beta-Si3N4 in P63/m, O interstitial neighboring a substitutional Al impurity at the Si site, in its lowest form at each charge | HSE06 (remark: the supercell may bias an open shell's anisotropy; not checked against measurements) | thermodynamic transition level ε(+1/0) relative to the valence band maximum at a hydrostatic volumetric strain of -1.5% 0.049 eV | thermodynamic transition level ε(+1/0) relative to the valence band maximum at a hydrostatic volumetric strain of +1.5% 0.074 eV | defect level E(+1/0) − Ev, (001) biaxial strain of +2% 0.234 eV | thermodynamic transition level (+1/0) relative to the valence band maximum, uniaxial stress along [100] giving -1% strain, energetically preferred orientation 0.033 eV | thermodynamic transition level (+1/0) relative to the valence band maximum, uniaxial stress along [100] giving +1% strain, energetically preferred orientation 0.083 eV
diamond (C), B substitutional neighboring a B substitutional, in its lowest form at each charge | HSE06 | thermodynamic transition level ε(0/-1) relative to the valence band maximum at a hydrostatic volumetric strain of -1.5% 1.325 eV | thermodynamic transition level ε(0/-1) relative to the valence band maximum at a hydrostatic volumetric strain of +1.5% 1.365 eV | charge transition level ε(0/-1) relative to the VBM at -2% biaxial strain in the (001) plane, most favorable defect orientation 1.187 eV | charge transition level ε(0/-1) relative to the VBM at +2% biaxial strain in the (001) plane, most favorable defect orientation 1.163 eV | thermodynamic transition level (0/-1) relative to the valence band maximum, uniaxial stress along [110] giving -1% strain, energetically preferred orientation 1.294 eV | thermodynamic transition level (0/-1) relative to the valence band maximum, uniaxial stress along [110] giving +1% strain, energetically preferred orientation 1.297 eV
3C-SiC, substitutional Cu impurity at the Si site, in its lowest form at each charge | HSE06 (remark: the spin is unsure; not checked against measurements) | thermodynamic transition level ε(+1/0) relative to the valence band maximum at a hydrostatic volumetric strain of -1.5% 0.186 eV | thermodynamic transition level ε(+1/0) relative to the valence band maximum at a hydrostatic volumetric strain of +1.5% 0.168 eV | charge transition level ε(+1/0) relative to the VBM at -2% biaxial strain in the (001) plane, most favorable defect orientation 0.183 eV | charge transition level ε(+1/0) relative to the VBM at +2% biaxial strain in the (001) plane, most favorable defect orientation 0.095 eV | thermodynamic transition level (+1/0) relative to the valence band maximum, uniaxial stress along [110] giving -1% strain, energetically preferred orientation 0.156 eV | thermodynamic transition level (+1/0) relative to the valence band maximum, uniaxial stress along [110] giving +1% strain, energetically preferred orientation 0.156 eV
monoclinic Ga2O3, substitutional Be impurity at the Ga site, in its lowest form at each charge | HSE06 (remark: the supercell may bias an open shell's anisotropy; not checked against measurements) | thermodynamic transition level ε(0/-1) relative to the valence band maximum at a hydrostatic volumetric strain of -1.5% 1.192 eV | thermodynamic transition level ε(0/-1) relative to the valence band maximum at a hydrostatic volumetric strain of +1.5% 1.216 eV | defect level E(0/-1) − Ev, (001) biaxial strain of -2% 1.271 eV | defect level E(0/-1) − Ev, (001) biaxial strain of +2% 1.047 eV | ε(0/-1) − E_VBM under [100] uniaxial stress at -1% strain 1.219 eV | ε(0/-1) − E_VBM under [100] uniaxial stress at +1% strain 1.184 eV
α-quartz SiO2, H interstitial neighboring a F interstitial, in its lowest form at each charge | HSE06 (remark: the pair may not be bound; not checked against measurements) | thermodynamic transition level ε(0/-2) relative to the valence band maximum at a hydrostatic volumetric strain of -1.5% 6.537 eV | thermodynamic transition level ε(0/-2) relative to the valence band maximum at a hydrostatic volumetric strain of +1.5% 6.552 eV | defect level E(0/-2) − Ev, (001) biaxial strain of -2% 6.509 eV | defect level E(0/-2) − Ev, (001) biaxial strain of +2% 6.566 eV | thermodynamic transition level (0/-2) relative to the valence band maximum, uniaxial stress along [100] giving -1% strain, energetically preferred orientation 6.546 eV | thermodynamic transition level (0/-2) relative to the valence band maximum, uniaxial stress along [100] giving +1% strain, energetically preferred orientation 6.553 eV
monoclinic ZrO2 in P21/c, Cu on Zr's site, in its lowest form at each charge | HSE06 (remark: the spin is unsure; the supercell may bias an open shell's anisotropy; not checked against measurements) | thermodynamic transition level ε(-1/-2) relative to the valence band maximum at a hydrostatic volumetric strain of -1.5% 1.492 eV | thermodynamic transition level ε(-1/-2) relative to the valence band maximum at a hydrostatic volumetric strain of +1.5% 1.385 eV | defect level E(-1/-2) − Ev, (001) biaxial strain of -2% 1.644 eV | defect level E(-1/-2) − Ev, (001) biaxial strain of +2% 1.261 eV | ε(-1/-2) − E_VBM under [100] uniaxial stress at -1% strain 1.487 eV | ε(-1/-2) − E_VBM under [100] uniaxial stress at +1% strain 1.368 eV
wurtzite AlN in P63mc, substitutional Li impurity at the Al site neighboring a substitutional B impurity at the Al site, in its lowest form at each charge | HSE06 (remark: not checked against measurements) | thermodynamic transition level ε(0/-1) relative to the valence band maximum at a hydrostatic volumetric strain of -1.5% 1.157 eV | thermodynamic transition level ε(0/-1) relative to the valence band maximum at a hydrostatic volumetric strain of +1.5% 1.160 eV | defect level E(0/-1) − Ev, (001) biaxial strain of -2% 1.272 eV | defect level E(0/-1) − Ev, (001) biaxial strain of +2% 1.020 eV | thermodynamic transition level (0/-1) relative to the valence band maximum, uniaxial stress along [100] giving -1% strain, energetically preferred orientation 1.189 eV | thermodynamic transition level (0/-1) relative to the valence band maximum, uniaxial stress along [100] giving +1% strain, energetically preferred orientation 1.127 eV
wurtzite GaN in P63mc, W interstitial, in its lowest form at each charge | HSE06 (remark: not checked against measurements) | thermodynamic transition level ε(+3/+2) relative to the valence band maximum at a hydrostatic volumetric strain of -1.5% 1.717 eV | thermodynamic transition level ε(+3/+2) relative to the valence band maximum at a hydrostatic volumetric strain of +1.5% 1.669 eV | defect level E(+3/+2) − Ev, (001) biaxial strain of +2% 1.915 eV | thermodynamic transition level (+3/+2) relative to the valence band maximum, uniaxial stress along [100] giving -1% strain, energetically preferred orientation 1.573 eV | thermodynamic transition level (+3/+2) relative to the valence band maximum, uniaxial stress along [100] giving +1% strain, energetically preferred orientation 1.702 eV
rutile SnO2 in P42/mnm, Al on Sn's site, in its lowest form at each charge | HSE06 (remark: the supercell may bias an open shell's anisotropy; not checked against measurements) | thermodynamic transition level ε(0/-1) relative to the valence band maximum at a hydrostatic volumetric strain of -1.5% 0.742 eV | thermodynamic transition level ε(0/-1) relative to the valence band maximum at a hydrostatic volumetric strain of +1.5% 0.765 eV | defect level E(0/-1) − Ev, (001) biaxial strain of -2% 0.756 eV | defect level E(0/-1) − Ev, (001) biaxial strain of +2% 0.760 eV | thermodynamic transition level (0/-1) relative to the valence band maximum, uniaxial stress along [100] giving -1% strain, energetically preferred orientation 0.756 eV | thermodynamic transition level (0/-1) relative to the valence band maximum, uniaxial stress along [100] giving +1% strain, energetically preferred orientation 0.756 eV
bixbyite In2O3 in Ia-3, substitutional C impurity at the O site neighboring a substitutional C impurity at the O site, in its lowest form at each charge | HSE06 (remark: not checked against measurements) | thermodynamic transition level ε(+4/+2) relative to the valence band maximum at a hydrostatic volumetric strain of -1.5% 1.445 eV | thermodynamic transition level ε(+4/+2) relative to the valence band maximum at a hydrostatic volumetric strain of +1.5% 1.632 eV | charge transition level ε(+4/+2) relative to the VBM at -2% biaxial strain in the (001) plane, most favorable defect orientation 1.285 eV | charge transition level ε(+4/+2) relative to the VBM at +2% biaxial strain in the (001) plane, most favorable defect orientation 1.575 eV | thermodynamic transition level (+4/+2) relative to the valence band maximum, uniaxial stress along [110] giving -1% strain, energetically preferred orientation 1.485 eV | thermodynamic transition level (+4/+2) relative to the valence band maximum, uniaxial stress along [110] giving +1% strain, energetically preferred orientation 1.556 eV
A-La2O3, substitutional Sn impurity at the La site, in its lowest form at each charge | HSE06 (remark: not checked against measurements) | thermodynamic transition level ε(+1/-1) relative to the valence band maximum at a hydrostatic volumetric strain of -1.5% 3.001 eV | thermodynamic transition level ε(+1/-1) relative to the valence band maximum at a hydrostatic volumetric strain of +1.5% 2.964 eV | defect level E(+1/-1) − Ev, (001) biaxial strain of -2% 3.120 eV | defect level E(+1/-1) − Ev, (001) biaxial strain of +2% 2.765 eV | thermodynamic transition level (+1/-1) relative to the valence band maximum, uniaxial stress along [100] giving -1% strain, energetically preferred orientation 2.966 eV | thermodynamic transition level (+1/-1) relative to the valence band maximum, uniaxial stress along [100] giving +1% strain, energetically preferred orientation 2.959 eV
InGaZnO4 in P2/m, oxygen–indium divacancy, with its cations ordered, in its lowest form at each charge | HSE06 (remark: the supercell may bias an open shell's anisotropy; not checked against measurements) | thermodynamic transition level ε(0/-1) relative to the valence band maximum at a hydrostatic volumetric strain of -1.5% 1.097 eV | thermodynamic transition level ε(0/-1) relative to the valence band maximum at a hydrostatic volumetric strain of +1.5% 1.145 eV | defect level E(0/-1) − Ev, (001) biaxial strain of -2% 1.190 eV | defect level E(0/-1) − Ev, (001) biaxial strain of +2% 1.042 eV | ε(0/-1) − E_VBM under [100] uniaxial stress at -1% strain 1.136 eV | ε(0/-1) − E_VBM under [100] uniaxial stress at +1% strain 1.103 eV
zinc-blende GaAs in F-43m, As monovacancy neighboring a substitutional N impurity at the As site, in its lowest form at each charge | HSE06 | thermodynamic transition level ε(+1/-1) relative to the valence band maximum at a hydrostatic volumetric strain of -1.5% 0.718 eV | thermodynamic transition level ε(+1/-1) relative to the valence band maximum at a hydrostatic volumetric strain of +1.5% 0.834 eV | charge transition level ε(+1/-1) relative to the VBM at -2% biaxial strain in the (001) plane, most favorable defect orientation 0.494 eV | charge transition level ε(+1/-1) relative to the VBM at +2% biaxial strain in the (001) plane, most favorable defect orientation 0.705 eV | thermodynamic transition level (+1/-1) relative to the valence band maximum, uniaxial stress along [110] giving -1% strain, energetically preferred orientation 0.700 eV | thermodynamic transition level (+1/-1) relative to the valence band maximum, uniaxial stress along [110] giving +1% strain, energetically preferred orientation 0.766 eV
MgO in Fm-3m, substitutional Pb impurity at the Mg site, in its lowest form at each charge | HSE06 (remark: the supercell may bias an open shell's anisotropy; not checked against measurements) | thermodynamic transition level ε(+2/+1) relative to the valence band maximum at a hydrostatic volumetric strain of -1.5% 3.011 eV | thermodynamic transition level ε(+2/+1) relative to the valence band maximum at a hydrostatic volumetric strain of +1.5% 2.926 eV | defect level E(+2/+1) − Ev, (001) biaxial strain of -2% 3.008 eV | defect level E(+2/+1) − Ev, (001) biaxial strain of +2% 2.881 eV | ε(+2/+1) − E_VBM under [110] uniaxial stress at -1% strain 2.953 eV | ε(+2/+1) − E_VBM under [110] uniaxial stress at +1% strain 2.904 eV
cubic BN, N monovacancy neighboring a substitutional O impurity at the N site, in its lowest form at each charge | HSE06 (remark: the pair may not be bound; not checked against measurements) | thermodynamic transition level ε(+2/0) relative to the valence band maximum at a hydrostatic volumetric strain of -1.5% 3.019 eV | thermodynamic transition level ε(+2/0) relative to the valence band maximum at a hydrostatic volumetric strain of +1.5% 3.059 eV | charge transition level ε(+2/0) relative to the VBM at -2% biaxial strain in the (001) plane, most favorable defect orientation 2.823 eV | charge transition level ε(+2/0) relative to the VBM at +2% biaxial strain in the (001) plane, most favorable defect orientation 2.871 eV | thermodynamic transition level (+2/0) relative to the valence band maximum, uniaxial stress along [110] giving -1% strain, energetically preferred orientation 2.910 eV | thermodynamic transition level (+2/0) relative to the valence band maximum, uniaxial stress along [110] giving +1% strain, energetically preferred orientation 2.922 eV
α-Al2O3 in R-3c, substitutional Li impurity at the Al site, in its lowest form at each charge | HSE06 (remark: the supercell may bias an open shell's anisotropy; not checked against measurements) | thermodynamic transition level ε(0/-1) relative to the valence band maximum at a hydrostatic volumetric strain of -1.5% 1.197 eV | thermodynamic transition level ε(0/-1) relative to the valence band maximum at a hydrostatic volumetric strain of +1.5% 1.186 eV | defect level E(0/-1) − Ev, (001) biaxial strain of -2% 1.035 eV | defect level E(0/-1) − Ev, (001) biaxial strain of +2% 1.135 eV | thermodynamic transition level (0/-1) relative to the valence band maximum, uniaxial stress along [100] giving -1% strain, energetically preferred orientation 1.199 eV | thermodynamic transition level (0/-1) relative to the valence band maximum, uniaxial stress along [100] giving +1% strain, energetically preferred orientation 1.210 eV